Computed values

Within HSE06, monoclinic (P21/c) Hf0.5Zr0.5O2 with Y on 6.25% of the cation sites, Ti on 3.12% of the cation sites and compensating vacancies on 1.56% of the O sites (stress-free, one quasi-random Zr15Hf14Y2TiO63 cell) (remark: not checked against measurements) is found to have a calculated bandgap energy (counting any defect levels) of 4.42 eV.

Within PBEsol, Hf-doped anatase TiO2 (6 Hf replacing Ti per 8 f.u.) (stress-free C2/m structure, one SQS configuration) (remark: not checked against measurements) is found to have a calculated bandgap energy of 2.90 eV.

Within HSE06 on r2SCAN+rVV10 geometries, tetragonal (P42/nmc) Hf0.5Zr0.5O2 with Y on 3.12% of the cation sites, Ga on 3.12% of the cation sites and compensating vacancies on 1.56% of the O sites (stress-free, one quasi-random Hf15Zr15YGaO63 cell) (remark: not checked against measurements) is found to have a calculated bandgap energy (counting any defect levels) of 5.75 eV.

Sn-doped anatase TiO2 (1 Sn replacing Ti per 16 f.u.) (sp. gr. P-4m2, zero applied stress) was studied in HSE06 on r2SCAN+rVV10 geometries (remark: not checked against measurements), where its calculated bandgap energy equals 3.75 eV.

Within HSE06, monoclinic ZrO2, space group P21/c, doped with ytterbium (18.8% of cation sites) and containing 4.69% compensating oxygen vacancies (fully relaxed, single Zr26Yb6O61 SQS) (remark: not checked against measurements; the monoclinic phase is strongly distorted; 4f levels left out) is found to have a calculated bandgap energy (counting any defect levels) of 5.29 eV.

polar orthorhombic (Pca21) Hf0.5Zr0.5O2 with La on 12.5% of the cation sites and Ta on 12.5% of the cation sites (stress-free, one quasi-random Hf12Zr12La4Ta4O64 cell, uniform polarization reversal with the polar and spacer layers swapping roles) was studied in HSE06 on r2SCAN+rVV10 geometries (remark: the polar phase is strongly distorted; the band's highest image may be no saddle), where its calculated bandgap energy (at the transition state) equals 5.36 eV.

ZrO2:La (Pca2₁, 6.25% cation-site substitution, 1.56% of O sites vacant for charge balance) ((111) film, in-plane biaxial strain +2%, a single quasi-random Zr30La2O63 configuration) was studied in LDA (remark: not checked against measurements), where its calculated bandgap energy (counting any defect levels) equals 3.41 eV.

Within LDA, polar orthorhombic (Pca21) ZrO2 with Ti on 6.25% of the cation sites ((001) film at 0% biaxial strain, one quasi-random Zr30Ti2O64 cell) (remark: not checked against measurements) is found to have a calculated bandgap energy (counting any defect levels) of 3.04 eV.

layered hexagonal (held flat) AlN with Mg on 25% of the cation sites and Ti on 25% of the cation sites (stress-free, one quasi-random Al24Mg12Ti12N48 cell) was studied in PBEsol (remark: the same calculation in HSE06 missed its lab check), where its calculated bandgap energy (counting any defect levels) equals 0.69 eV.

Within HSE06 on r2SCAN+rVV10 geometries, Ge:ZrO2 in the antipolar Pbca phase, 12.5 cation% Ge (fully relaxed, single Zr28Ge4O64 SQS) (remark: not checked against measurements) is found to have a calculated bandgap energy (counting any defect levels) of 5.01 eV.

Within PBEsol, Ti-doped polar orthorhombic Hf0.5Zr0.5O2 (Pca2₁) with Ti on 6.25% of cation sites (fully relaxed, single Hf15Zr15Ti2O64 SQS) (remark: not checked against measurements) is found to have a calculated bandgap energy (counting any defect levels) of 3.02 eV.

the 8-formula-unit SrTiO3 perovskite supercell with 4 Ca substituted for Sr (single quasirandom cell, (110) film, biaxial strain ε_∥ = +2%, SG P1) was studied in r2SCAN+rVV10 (remark: not checked against measurements; for one orientation of the dopants), where its calculated bandgap energy equals 2.59 eV.

SrSnO3 (perovskite) (orthorhombic Pnma film, (001) epitaxy, isotropic in-plane strain +1%) was studied in HSE06 on r2SCAN+rVV10 geometries (remark: not checked against measurements), where its calculated bandgap energy equals 3.49 eV.

Within HSE06 on r2SCAN+rVV10 geometries, Sn:ZrO2, monoclinic P21/c, with Sn on 3.12% of cation sites and uncompensated V_O on 1.56% of O sites (fully relaxed, single Zr31SnO63 SQS) (remark: not checked against measurements) is found to have a calculated bandgap energy (counting any defect levels) of 3.42 eV.

Within G0W0@PBEsol on r2SCAN+rVV10 geometries, rock-salt BaO (remark: not checked against measurements) is found to have a calculated bandgap energy of 3.67 eV. In the lab, it shows a band gap of 4.2 eV (single crystal).

Within HSE06 on r2SCAN+rVV10 geometries, wurtzite AlN with Sc on 27.1% of the cation sites (stress-free, one quasi-random Al35Sc13N48 cell, lowest unconstrained path found for polarization reversal in 48 formula units) is found to have a calculated bandgap energy (at the transition state) of 4.06 eV.

Within DD-PBE0 on r2SCAN+rVV10 geometries, a perovskite SrTiO3 supercell of 4 formula units with 1 Ti replaced by In and 1 H added interstitially (most stable of the configurations tested, unstressed, P1 space group) (remark: not checked against measurements) is found to have a calculated bandgap energy of 3.79 eV.

Within HSE06 on r2SCAN+rVV10 geometries, Ce:ZrO2 in the antipolar Pbca phase, 6.25 cation% Ce (Zr30Ce2O64 SQS supercell, one configuration, matched to the polar phase's (111) plane at -3% biaxial strain, own lowest-energy orientation) (remark: not checked against measurements) is found to have a calculated bandgap energy (counting any defect levels) of 4.29 eV.

rhombohedral VI3 was studied in RPBE//rev-vdW-DF2 (remark: open d shells are described poorly without a U; on a k-mesh that can miss the band edges), where its calculated bandgap energy equals 0.00 eV. When VI3 (phase not stated) is measured, the band gap is 0.7 eV (bulk).

Within HSE06 on r2SCAN+rVV10 geometries, layered hexagonal (held flat) GaN with Sc on 41.7% of the cation sites (clamped to the wurtzite phase's (0001) plane at +2% biaxial strain, one quasi-random Ga28Sc20N48 cell) (remark: this method missed its lab check) is found to have a calculated bandgap energy (counting any defect levels) of 2.90 eV.

Hf0.5Zr0.5O2 in the tetragonal P42/nmc phase (Hf16Zr16O64 SQS supercell, one configuration, matched to the polar phase's (101) plane at 0% biaxial strain, own lowest-energy orientation) was studied in LDA (remark: not checked against measurements), where its calculated bandgap energy equals 4.16 eV.

a bulk BaTiO3 crystal with tetragonal P4mm symmetry (at -2.2% biaxial strain in its (001) plane) was studied in PBEsol on r2SCAN+rVV10 geometries (remark: not checked against measurements), where its calculated bandgap energy equals 1.87 eV.

Within HSE06 on r2SCAN+rVV10 geometries, wurtzite AlN with Ca on 4.17% of the cation sites and O on 4.17% of the anion sites (stress-free, one quasi-random Al46Ca2N46O2 cell, lowest unconstrained path found for polarization reversal in 48 formula units) is found to have a calculated bandgap energy (at the transition state) of 4.74 eV.

a parallel bilayer of SnS2 on GaSe in AbbA BcA stacking (sites lettered from the bottom, anions in capitals, strained to a common lattice) was studied in rev-vdW-DF2 with spin-orbit coupling (remark: not checked against measurements), where its calculated bandgap energy equals 0.57 eV.

Within LDA, polar orthorhombic (Pca21) ZrO2 with Mg on 3.12% of the cation sites and compensating vacancies on 1.56% of the O sites ((001) film at +2% biaxial strain, one quasi-random Zr31MgO63 cell) (remark: not checked against measurements) is found to have a calculated bandgap energy (counting any defect levels) of 3.53 eV.

Within HSE06 on r2SCAN+rVV10 geometries, a stack of MoSe2, WSe2 and WSe2 (bottom to top) in AbA CaC AcA stacking (sites lettered from the bottom, anions in capitals, strained to a common lattice) (remark: not checked against measurements) is found to have a calculated bandgap energy of 1.57 eV.

P42/nmc-phase Hf0.5Zr0.5O2 with 3.12% La and 3.12% Y cation substitution, compensated by vacancies on 1.56% of the O sites (fully relaxed, single Hf15Zr15LaYO63 SQS) was studied in HSE06 (remark: not checked against measurements; the tetragonal cell is distorted, and is tetragonal only on average), where its calculated bandgap energy (counting any defect levels) equals 5.79 eV.

Within HSE06 on r2SCAN+rVV10 geometries, the 180° domain wall on the (31-40) plane in wurtzite LiI (IDB*-type boundary kinked every 3½ cells, advancing by displacement of its kinks, biaxially strained by +3% in the plane normal to the polar axis) (remark: not checked against measurements; small changes of the gap are unreliable) is found to have a calculated bandgap energy (of a single domain, on the supercell's k-mesh) of 5.17 eV, a calculated bandgap energy (with the walls, on the supercell's k-mesh) of 5.16 eV, a VBM shift relative to a single domain of 0.02 eV and a ΔE_CBM (vs. single domain) of 0.00 eV.

Within optB86b-vdW, double-layer MoSSe with AbA BcB stacking order and Se-terminated outer surfaces (planes Se, Mo, S, S, Mo, Se) (stacking sequence read from the bottom up, capital letters denote anions) (remark: not checked against measurements) is found to have a calculated bandgap energy of 0.94 eV.

zinc blende AlN with Hf on 18.8% of the cation sites and compensating vacancies on 6.25% of the cation sites (stress-free, one quasi-random Al36Hf9N48 cell) was studied in r2SCAN (remark: the same calculation in HSE06 missed its lab check), where its calculated bandgap energy (counting any defect levels) equals 2.04 eV.

wurtzite GaN with 33.3% Lu on the cation sublattice ((0001) film, in-plane biaxial strain +3%, a single quasi-random Ga32Lu16N48 configuration) was studied in HSE06 on r2SCAN+rVV10 geometries (remark: this method missed its lab check), where its calculated bandgap energy (counting any defect levels) equals 2.75 eV.

wurtzite Ga0.75Sc0.25N with 8.33% Al on the cation sublattice (fully relaxed, single Ga32Sc12Al4N48 SQS) was studied in HSE06 on r2SCAN+rVV10 geometries (remark: this method missed its lab check), where its calculated bandgap energy (counting any defect levels) equals 3.80 eV.